Compound & Case & Functional & Remark & Result \\
\hline
H-passivated Si(100)-(2×1), each dimer atom bonded to one H & reaction Si-H* + HfCp(NMe2)3 → Si-Hf(C5H5)(NMe2)2* + HNMe2 (ligand exchange on a hydrogen-ended surface), slab model with a 1.18 nm² lateral cell & RPBE//r2SCAN+rVV10 & not checked against measurements & reactant adsorption energy (negative if bound) 0.52 eV; reaction energy with both reactants and products at infinite separation 0.79 eV; ΔE_rxn from the separated reactants to the separated products, at the most favourable site found 0.70 eV; reaction energy ΔE, separated reactants → adsorbed products (before desorption) 1.46 eV; E_des of the gaseous product -0.67 eV \\
SiO2(101) surface (α-cristobalite) bearing 4.9 OH/nm² as single silanols & reaction O-Hf(NEtMe)3* + H2S → O-Hf(NEtMe)2(SH)* + HNEtMe (co-reactant's ligand exchange; following O-H* + Hf(NEtMe)4 → O-Hf(NEtMe)3* + HNEtMe; the grafted Hf is bonded to one O and one OH of the surface), slab model with a 1.63 nm² lateral cell & HSE06-D3(BJ)//r2SCAN+rVV10 & not checked against measurements & reactant adsorption energy (negative if bound) -0.51 eV; reaction energy with both reactants and products at infinite separation -0.29 eV; ΔE_rxn from the separated reactants to the separated products, at the most favourable site found -0.57 eV; reaction energy ΔE, separated reactants → adsorbed products (before desorption) -0.76 eV; E_des of the gaseous product 0.46 eV \\
clean Si(001)-2x1, one subsurface Ge just under the site & reaction SiH4(g) → SiH3* + H* (dissociative adsorption) at the two atoms of one dimer (bare Si and bare Si), slab model with a 2.36 nm² lateral cell & RPBE//r2SCAN+rVV10 & not checked against measurements & reactant adsorption energy (negative if bound) 0.00 eV; energy of the product relative to the separated reactants -1.69 eV \\
β-Si3N4(0001) with 6.0 NH2 and 6.0 NH per nm² & reaction Hf-N-H* + SiH2I2 → Hf-N-SiH2I* + HI (next cycle's ligand exchange; following N-H* + HfCl4 → N-HfCl3* + HCl and then N-HfCl3* + NH3 → N-HfCl2(NH2)* + HCl and then N-HfCl2(NH2)* + NH3 → N-HfCl(NH2)2* + HCl and then N-HfCl(NH2)2* + NH3 → N-Hf(NH2)3* + HCl; the grafted Hf is bonded to one N and two NH2 of the surface), 1.50 nm² cell & r2SCAN+rVV10 & not checked against measurements & reactant adsorption energy (negative if bound) -1.96 eV; reaction energy with both reactants and products at infinite separation -0.40 eV; reaction energy ΔE, separated reactants → adsorbed products (before desorption) -2.37 eV; E_des of the gaseous product 1.97 eV \\
clean monoclinic HfO2(-111) surface & etch step Cl2(g) → Cl (on 1 Hf and 1 O) + Cl (on 1 Hf) (Cl2 breaking its Cl-Cl bond), periodic surface cell, 1.31 nm² in area & RPBE//r2SCAN+rVV10 & not checked against measurements & reactant adsorption energy before reaction (negative means binding) 0.01 eV; E(product) − E(separated reactants) 0.26 eV \\
otherwise hydrogen-covered (0001) face of 4H-SiC with bilayer steps & reaction CH3Cl(g) → CH3* + Cl* (dissociative adsorption; CH3 goes to the C atom and Cl to the Si atom) at an atom of a step's edge and a top atom bonded to it (bare C and bare Si), slab model with a 2.62 nm² lateral cell & r2SCAN+rVV10 & not checked against measurements & reactant adsorption energy (negative if bound) -0.84 eV; energy of the product relative to the separated reactants -3.74 eV \\